First-principles data

Task: estimate the LDA result for a neutral Cs vacancy (next to 2 Br and 4 Cl) in Cs4Cl3Br (I4/mmm, no. 139) (32 atoms per supercell, pure elements as reference) (remark: doubtful: it includes the strain energy of another functional's geometry).
Answer: defect formation energy 5.29 eV

Task: estimate the HSE06 result for a (001)-oriented surface of Mo2W2Ta3 (P-1, no. 2) (slab thickness = 11.9 Å).
Answer: density of states within about 0.2 eV of the Fermi level 0.564 states/eV per atom

Task: estimate the PBEsol result for a (100)-oriented surface of RuRb2Cl5Br (I4mm, no. 107) (slab thickness = 10.6 Å).
Answer: density of states within about 0.2 eV of the Fermi level 0.708 states/eV per atom, spin polarisation near the Fermi level -99.98 % and largest spin moment on one atom 1.342 μB

Task: estimate the vdW-DF-C09 result for P at the S position (next to 1 Cr and 2 In) in a sheet of CrInS3 (1 of 12 replaced) (remark: doubtful).
Answer: electron affinity 5.83 eV

Q: What does PBEsol give for the (110) surface of MgHfCuZn (F-43m) (6.7 Å film)?
A: The density of states within about 0.2 eV of the Fermi level is 0.766 states/eV per atom.

Task: estimate the r2SCAN+SOC result for a (110)-oriented surface of PtRhMo (I4mm, no. 107) (slab thickness = 7.7 Å).
Answer: work function 4.85 eV

Q: What does PBEsol give for the (110) surface of CaMgLa2 (P4/mmm) (11.3 Å film)?
A: The density of states within about 0.2 eV of the Fermi level is 1.326 states/eV per atom.

Q: What does vdW-DF2 give for the (10-10) surface of TiIrP (P-62m) (10.7 Å film)?
A: The work function is 4.32 eV.

Task: estimate the LDA result for Mg2SeI2 (P-3m1, no. 164).
Answer: elastic constant C44 12.64 GPa and Poisson's ratio (Hill average) 0.261

Task: estimate the r²SCAN result for a (110)-oriented surface of molybdenum phosphide (MoP) (I4_1md, no. 109) (slab thickness = 7.9 Å).
Answer: surface energy 2.03 J/m²

Task: estimate the rVV10 result for As at the Se position (site 6 of 8) in Sn2VTiSe8 (P1, no. 1) (1 of 16 replaced).
Answer: lattice constant a 3.864 Å, lattice constant b 6.724 Å, lattice constant c 12.38 Å, mean distance from the doped site to its 3 nearest neighbours 2.649 Å and change in volume per atom 2.385 %

Task: estimate the PBEsol result for a neutral C vacancy in Sc4CNSe2 (P2/m, no. 10) (32 atoms per supercell, pure elements as reference).
Answer: defect formation energy 1.91 eV

Q: What does HISS give for the (11-20) surface of Ba2Zn2SiSn (P-6m2) (4.5 Å film)?
A: The theoretical band gap is 0.94 eV.

Q: What does LAK give for a neutral Ga vacancy (10-fold site) in CuGa5 (I4/mcm) (24-atom cell) (remark: doubtful)?
A: The density of states within about 0.4 eV of the Fermi level is 0.239 states/eV per atom.

Task: estimate the PBEsol result for Ru at the Ir position in Ir2Ti3Si3 (Cmcm, no. 63) (1 of 12 replaced).
Answer: substitution energy 0.52 eV

Q: What does PBEsol give for a neutral N vacancy (site 1 of 2) in Ga6N2P3As (P3m1, no. 156) (36 atoms per supercell, pure elements as reference)?
A: The defect formation energy is 1.22 eV.

Task: estimate the HSE06 result for Br at the S position (next to 1 Ag, 1 In and 2 Sb) in InAgSbS4 (Imma, no. 74) (1 of 16 replaced) (remark: doubtful: the cells may differ in a second way, such as a distortion that only some of them made, so their differences needn't come from the stated change).
Answer: substitution energy -0.91 eV

Task: estimate the r²SCAN result for CdPb5Se3Te3 (P1, no. 1).
Answer: theoretical widest gap near the Fermi level 0.943 eV and theoretical gap between filled and empty levels 0.943 eV

Q: What does rVV10 give for a neutral Hf vacancy (next to 3 S and 3 Se) in VHf2S3Se3 (P1, no. 1) (simulation box of 36 atoms)?
A: The density of states within about 0.4 eV of the Fermi level is 0.349 states/eV per atom, the net spin moment of the cell is 0.000 μB and the largest spin moment on one atom is 0.000 μB.

Task: estimate the HSE06 result for P at the Si position (site 5 of 5) in Sn6Si5C (Cm, no. 8) (1 of 15 replaced).
Answer: density of states within about 0.4 eV of the Fermi level 0.106 states/eV per atom

Q: What does PBEsol give for PtFeTa4 (P4/mcc, no. 124)?
A: The lowest optical phonon at the zone centre (negative if imaginary) is 80.52 cm⁻¹.

Q: What does HSE06 give for a (110)-oriented surface of VHf4N4 (I4/m, no. 87) (slab thickness = 4.9 Å)?
A: The theoretical band gap is 0.00 eV.

Task: estimate the HSE06 result for a (11-20)-oriented surface of AlGaIrCa (R3m, no. 160) (slab thickness = 4.3 Å).
Answer: density of states within about 0.2 eV of the Fermi level 0.423 states/eV per atom

Q: What does PET-OMat-S (machine-learned potential) give for B2 RhY?
A: The shear modulus (Hill average) is 43.59 GPa, the Young's modulus (Hill average) is 115.1 GPa, the elastic constant C11 is 189.6 GPa, the elastic constant C12 is 65.04 GPa, the elastic constant C44 is 34.22 GPa and the Poisson's ratio (Hill average) is 0.320.

Task: estimate the r²SCAN result for WTi2P2 (P4/mbm, no. 127).
Answer: density of states within about 0.4 eV of the Fermi level 0.537 states/eV per atom, shear modulus (Hill average) 109.7 GPa, Young's modulus (Hill average) 275.5 GPa, elastic constant C11 330.5 GPa, elastic constant C12 102.7 GPa and elastic constant C13 133.1 GPa

Q: What does r²SCAN give for a (100)-oriented surface of Cu2Pd5Hf (I4/mmm, no. 139) (slab thickness = 10.0 Å)?
A: The surface energy is 1.85 J/m².

Q: What does r²SCAN give for a neutral Cl vacancy in cesium hexachloroantimonate(V) (CsSbCl6) (R-3, no. 148) (32 atoms per supercell, pure elements as reference)?
A: The defect formation energy is 1.48 eV.

Q: What does HSE06 give for a (110)-oriented surface of Mn4WNb5 (P4/mmm, no. 123) (slab thickness = 4.3 Å) (remark: doubtful: it includes the strain energy of another functional's geometry)?
A: The surface energy is 3.15 J/m².

Task: estimate the LDA result for a (11-20)-oriented surface of lutetium oxyselenide (Lu2O2Se) (P-3m1, no. 164) (slab thickness = 7.4 Å).
Answer: electron affinity 2.99 eV

Q: What does HSE06 give for a (110)-oriented slab of InFeZr2 (slab thickness of about 9 Å, indexed in the ordered cell, In atoms nearest the surface replaced with Ga)?
A: The density of states within about 0.2 eV of the Fermi level is 0.389 states/eV per atom.

Task: estimate the LC-ωPBE result for S at the Te position in TaAg3Se2Te2 (Cmm2, no. 35) (1 of 8 replaced).
Answer: theoretical widest gap near the Fermi level 6.505 eV and theoretical gap between filled and empty levels 6.505 eV

Q: What does HSE06 give for a (11-20)-oriented surface of BiY2Te (R-3m, no. 166) (slab thickness = 10.9 Å)?
A: The density of states within about 0.2 eV of the Fermi level is 0.464 states/eV per atom.